Computed values

Ba2LaInTe5 in Cmc21, (100) surface, ending in half a plane of Ba2LaInTe5 over Ba2LaInTe5
functional: r²SCAN+rVV10
outer atoms move out from slab middle (Ba): -0.24 Å
outer atoms move out from slab middle (La): -0.30 Å
outer atoms move out from slab middle (In): -0.40 Å

orthorhombic CsHSi2O5(011) in Pnma, top layer half a layer of H, then O
functional: r2SCAN
outer atoms move out from slab middle (H): 0.22 Å

Sr3Ir2C in C2/c, (111) surface, ending in Sr over Sr
functional: r2SCAN
outer atoms move out from slab middle (Sr): -0.88 Å

tetragonal lanthanum palladium platinum boride (La2Pd4Pt2B) in I4/mmm, (101)-oriented surface, top layer LaPd2Pt, then B
functional: r2SCAN
outer atoms move out from slab middle (Pt): -0.09 Å
outer atoms move out from slab middle (La): 0.20 Å
outer atoms move out from slab middle (Pd): -0.09 Å

cubic RhSbS(210) in P213, top layer 2 Sb, then 2 Rh
functional: r2SCAN
outer atoms move out from slab middle (Sb): 0.05 Å

monoclinic CsTbP4O12(10-1) in P21, top layer half a layer of O, then 2 O, half a layer of O and TbP
functional: r2SCAN
outer atoms move out from slab middle (O): 0.38 Å

KPb2Br5 in I4/mcm, (001) surface, ending in half a plane of K over 2 Br
functional: r²SCAN+rVV10
outer atoms move out from slab middle (K): -0.44 Å

ThCr2Si2-type BaRu2As2 in I4/mmm, (101) surface, ending in half a plane of Ba over Ru
functional: r2SCAN
outer atoms move out from slab middle (Ba): -0.24 Å

Ca2BiO2(AsO4) in Cmc21, (110) surface, ending in O over CaO
functional: r2SCAN
outer atoms move out from slab middle (O): -0.15 Å

tetragonal CoPd3Cu2 intermetallic in P4/mmm, (103)-oriented surface, top layer CoPd3Cu2, then CoPd3Cu2
functional: r2SCAN
outer atoms move out from slab middle (Pd): 0.02 Å
outer atoms move out from slab middle (Cu): -0.05 Å
outer atoms move out from slab middle (Co): -0.15 Å

CsLa2CuSe4 in Cmcm, (001) surface, ending in half a plane of CsCuSe over Se
functional: r²SCAN+rVV10
outer atoms move out from slab middle (Cu): -0.36 Å
outer atoms move out from slab middle (Se): 0.09 Å
outer atoms move out from slab middle (Cs): -0.11 Å

monoclinic Sr4Ga(CN2)N3(001) in P21/c, top layer half a layer of Sr, then half a layer of Sr, N, 2 N, Sr, SrGaCN, N, N, SrGaCN, Sr, 2 N, N and 2 Sr
functional: r2SCAN
outer atoms move out from slab middle (Sr): -0.34 Å

tetragonal CaAg2GeS4(100) in I-42m, top layer 2 S, then CaAg2Ge
functional: r2SCAN
outer atoms move out from slab middle (S): 0.03 Å

Ti2NbSi6 in C222, (001) surface, ending in TiSi2 over NbSi2
functional: r2SCAN
outer atoms move out from slab middle (Ti): 0.03 Å
outer atoms move out from slab middle (Si): -0.02 Å

orthorhombic calcium platinum germanide (CaPtGe2) in Cmcm, (100)-oriented surface, top layer CaPtGe2, then CaPtGe2
functional: r2SCAN
outer atoms move out from slab middle (Ge): 0.16 Å
outer atoms move out from slab middle (Pt): -0.18 Å

tetragonal calcium palladium fluoride (CaPdF4) in I4/mcm, (100)-oriented surface, top layer 2 F, then CaPd
functional: r2SCAN
outer atoms move out from slab middle (F): -0.04 Å

orthorhombic yttrium platinum sulfide (Y4PtS2) in Cmcm, (011)-oriented surface, top layer Y (out of YS), then S (out of YS) and Y
functional: r2SCAN
outer atoms move out from slab middle (Y): -0.30 Å

SrPdIn in Pnma, (100) surface, ending in Sr over In
functional: r2SCAN
outer atoms move out from slab middle (Sr): -0.12 Å

CaCu2Ge2 in I4/mmm, (001) surface, ending in half a plane of Ca over Ge
functional: r2SCAN
outer atoms move out from slab middle (Ca): -0.37 Å

monoclinic Cu2HgSnSe2S2(001) in C2, top layer half a layer of Hg, then Se
functional: r2SCAN
outer atoms move out from slab middle (Hg): -1.02 Å

hexagonal BaVSe3 in P63/mmc, (10-10) surface, ending in BaSe over 2 Se
functional: r2SCAN
outer atoms move out from slab middle (Se): 0.02 Å
outer atoms move out from slab middle (Ba): -0.38 Å

orthorhombic Sr10Al4Si6O(001) in Immm, top layer 2 Sr, then Sr
functional: r2SCAN
outer atoms move out from slab middle (Sr): 0.01 Å

monoclinic BiCrO4F(110) in C2/m, top layer F, then O
functional: r2SCAN
outer atoms move out from slab middle (F): -0.04 Å

half-Heusler ZrPtSn(110), top layer ZrPtSn, then ZrPtSn
functional: r2SCAN
outer atoms move out from slab middle (Zr): -0.09 Å
outer atoms move out from slab middle (Pt): -0.17 Å
outer atoms move out from slab middle (Sn): 0.20 Å

monoclinic C10H18N2O7(010) in Pc, top layer H (out of CHO), then O (out of CO), HO (out of H2O), H (out of H2O), CH, C (out of CO), CO (out of CHO) and C
functional: r²SCAN+rVV10
outer atoms move out from slab middle (H): -0.01 Å

β-Rb2C2O4(010), top layer RbO, then C
functional: r2SCAN
outer atoms move out from slab middle (Rb): -0.12 Å
outer atoms move out from slab middle (O): -0.01 Å

tetragonal ZrPd2 intermetallic in I4/mmm, (101)-oriented surface, top layer Pd, then Zr
functional: r2SCAN
outer atoms move out from slab middle (Pd): -0.14 Å

orthorhombic C14H16CuN6S2(110) in Cmc21, top layer H, then H (out of H2S), C, 2 H, N, HS (out of H2S) and 2 C
functional: r²SCAN+rVV10
outer atoms move out from slab middle (H): -0.01 Å

Sr2Ca3Ag2 in C2/m, (20-1) surface, ending in Sr over Ca
functional: r2SCAN
outer atoms move out from slab middle (Sr): -0.23 Å

orthorhombic thulium iron germanide (Tm3Fe4Ge4) in Immm, (101)-oriented surface, top layer half a layer of Tm, then Tm and Ge
functional: r2SCAN
outer atoms move out from slab middle (Tm): -0.43 Å

tetragonal CrGeWO6(110) in P42nm, top layer 3 O, then Cr2Ge2W2O6
functional: r²SCAN+U
outer atoms move out from slab middle (O): 0.04 Å

rhombohedral TlSbTe2(10-14) in R-3m, top layer Te, then TlSb
functional: r²SCAN+rVV10
outer atoms move out from slab middle (Te): -0.04 Å